DFT results

1. Ba8PdAu2P in P2/m: r²SCAN distance between the nearest barium and phosphorus atoms 3.16 Å, distance between the nearest barium and palladium atoms 3.19 Å, distance between the nearest barium and gold atoms 3.28 Å
2. Rb2MnIr3O12 in R-3m: r²SCAN distance between the nearest manganese and oxygen atoms 1.86 Å, distance between the nearest iridium and oxygen atoms 1.87 Å, distance between the nearest rubidium and oxygen atoms 3.06 Å